First-principles data

With r2SCAN, we obtain for the Ca-Sn compound CaSn2 in P-3m1 a lowest optical phonon at the zone centre (negative if imaginary) of 129.3 cm⁻¹.

With PET-OMat-S (machine-learned potential), we obtain for the Ca-Rh-Ni compound Ca2Rh3Ni in R-3m (-2% strain applied along the [1-100] axis) a lowest optical phonon at the zone centre (negative if imaginary) of 98.27 cm⁻¹.

With rVV10, we obtain for HfMoSe2Te2 in P-6m2 (on the lattice of TiMoSe2Te2) a lowest optical phonon at the zone centre (negative if imaginary) of 22.13 cm⁻¹.

Calculations on rock-salt InAs in Fm-3m (-4.5% uniaxial strain along [110]) with HSE06 yield a lowest optical phonon at the zone centre (negative if imaginary) of 97.66 cm⁻¹.